DFT results

compound	symmetry	case	theory	computed band gap [eV]
Zr2PtCo3Si2Ge2	Pmm2	1/1 superlattice	HISS	0.00
NaInAs	C2/m	-	DFT-r2SCAN	0.52
In4HgSeTeS	P2/m	1 + 1 superlattice	DFT-r2SCAN	0.00
NbPd	P4/nmm	-	DFT-HSE06	0.00
SnMgSeTe	P63mc	-	SG4	0.64
ordered CdSe0.25Te0.75	P3m1	-	AK13	1.59
TaCo4Cu	F-43m	-	PBEsol+DMFT	0.00
ordered RbZnAs0.5P0.5	P-6m2	1/1 superlattice	DFT-HSE06	1.08
MoWFe6	C2/m	2 + 2 superlattice	PBEsol+DMFT	0.00
ordered Zr0.5Ti0.5Nb2Cd	P-4m2	1/1 superlattice	r2SCAN+D3(BJ)-ATM	0.00
Cs2PdBiSb	C2/m	2 + 2 superlattice	DFT-PBEsol	0.60
L21 TaCo2Al	-	-	DFT-HSE06	0.00